DFT results

| Formula | Space group | System | Functional | Result |
|---|---|---|---|---|
| Gd5Ru2 intermetallic | #15 | (100) surface, terminated by Gd over Ru | r²SCAN | surface energy 0.97 J/m² |
| DyMoO4Cl | C2/m | Mo on Dy's site | r2SCAN with HSE06 band edges | number of unpaired spins in the +3 charge state (4f electrons not counted) 0.00; number of unpaired spins in the +2 charge state (4f electrons not counted) 1; number of unpaired spins in the +1 charge state (4f electrons not counted) 2; number of unpaired spins in the 0 charge state (4f electrons not counted) 3 |